Cd₂Zn₄S₃Se₃ [Cm]
functional: SOGGA11-X
median energy of optical transitions: 8.720 eV

Sr₂AlBiO₆ (100) [I4/m], 8.3 Å thin film
functional: DFT-PBEsol
VBM depth below vacuum: 5.7 eV

KNaHgTe₂ [I4̄m2], strontium atom occupying a potassium lattice site, sublattice concentration 1/9
functional: DFT (r2SCAN)
a-axis length: 4.678 Å
c lattice constant: 15.27 Å
average nearest-neighbor distance at the 8-coordinate dopant site: 3.744 Å
relative change in mean atomic volume: -0.811 %

MgCdZn₆S₈ [P4̄2m], indium atom occupying a zinc lattice site (site 1 of 3), sublattice concentration 1/12
functional: DFT (r2SCAN)
calculated maximum gap around the Fermi energy: 2.044 eV
calculated energy gap between occupied and unoccupied states: 0.000 eV

TiPd₂Zn₃ (110) [P4mm], 4.5 Å thin film
functional: DFT-PBEsol
E_vac − EF: 4.5 eV

HfS₂Br₂, tellurium atom occupying a sulfur lattice site (site 2 of 2) in a sheet, sublattice concentration 1/12
functional: sX-LDA
electron affinity: 4.5 eV

VPd₂, (100) slab, about 12 Å thick, with platinum in place of the outermost palladium
functional: DFT-PBEsol
average nearest-neighbor distance: 2.565 Å
vertical distance between the top and bottom atoms: 10.72 Å
substituent–host NN distance in the slab: 2.551 Å

Pb₄Cd₂Te₅Se [C2/m]
functional: DFT (r2SCAN)
mean atomic volume: 32 A^3/atom

Sr₂CaO₃ [P3̄m1]
functional: r2SCAN+D4
hole effective mass (harmonic mean over directions): 0.892 mₑ

CdSbI [P2₁/m]
functional: r2SCAN+D3(BJ)
effective mass of electrons: 0.17 mₑ

Ra2YMoO6 [Fm-3m]
functional: hybrid DFT (HSE06)
remark: doubtful: it includes the strain energy of another functional's geometry
enthalpy of formation: -2.8 eV per atom

Cd₂SSe (110) [I4̄2d], 4.2 Å thin film
functional: hybrid DFT (HSE06)
calculated minimum direct band gap: 2.909 eV

Sr₅N₂Se₂ [C2/m]
functional: DFT-PBEsol
effective mass of electrons: 0.23 mₑ

Ag₄Zn [C2/m], copper atom occupying a silver lattice site (next to 8 Ag and 4 Zn), sublattice concentration 1/28
functional: DFT-PBEsol
electronic density of states near the Fermi level (within about 0.4 eV): 0.261 states/eV per atom

tetragonal CaSi₂, hafnium atom occupying a calcium lattice site, sublattice concentration 1/10
functional: DFT (r2SCAN)
substitution energy: 1.1 eV

Hf₂O (001) [Pnnm], 7.9 Å thin film
functional: vdW-DF-cx
E_vac − EF: 2.9 eV

Al₂Ga₂NPAs₂ [C2]
functional: hybrid DFT (HSE06)
E_mix (ref. Ga₄NPAs₂ and Al₄NPAs₂, both I4̄2m): -1.699 meV/atom

Os₂O₂Br₃Cl [C2]
functional: DFT (LDA)
mean atomic volume: 19 A^3/atom

Ir2Ni4GaSi [P-4m2], As substituting for Si, 1 in 4
functional: PBEsol+DMFT
maximum dynamically screened moment of a d shell in the paramagnetic state: 0.270 Bohr magnetons
max. instantaneous d moment: 1.038 Bohr magnetons

CaLaPt₄Sn₂ [P6̄m2], lead atom occupying a tin lattice site, sublattice concentration 1/8
functional: DFT-PBEsol
electronic density of states near the Fermi level (within about 0.4 eV): 0.505 states/eV per atom

CsBi₂Br₇ [P1̄], tin atom occupying a bismuth lattice site (site 2 of 2), sublattice concentration 1/8
functional: hybrid DFT (HSE06)
calculated maximum gap around the Fermi energy: 1.746 eV
calculated energy gap between occupied and unoccupied states: 0.862 eV
net μ_spin per cell: 1 Bohr magnetons
maximum spin magnetic moment on a single atom: 0.257 Bohr magnetons

NbFeGe [Pnma]
functional: DFT (r2SCAN)
electronic density of states near the Fermi level (within about 0.4 eV): 0.681 states/eV per atom

GaAlP₂ (100) [C2/m], 19.3 Å thin film
functional: TASK
electron affinity: 3.5 eV

NaBeP [P6̄m2], aluminum atom occupying a beryllium lattice site, sublattice concentration 1/12
functional: DFT (r2SCAN)
calculated maximum gap around the Fermi energy: 0.861 eV
calculated energy gap between occupied and unoccupied states: 0.000 eV